Compound, Symmetry, Method, Result
MnPt6Sb, #123, r2SCAN, E_f -0.36 eV atom⁻¹
La8PtAg2, C2/m, r2SCAN, number of electrons in occupied 4d states per Ag atom 9.7; E_F-referenced center of mass of the occupied Ag 4d partial DOS -5.14 eV
Pd4Cu3Bi, #123, r2SCAN, absorption cross section per unit volume of a small sphere in water from 400 to 700 nm 19 μm²/μm³; absorption cross section per unit volume of a small sphere in water from 700 to 1350 nm 4.5 μm²/μm³
C15H14InNOS, #2, r2SCAN+rVV10, E_f -0.07 eV atom⁻¹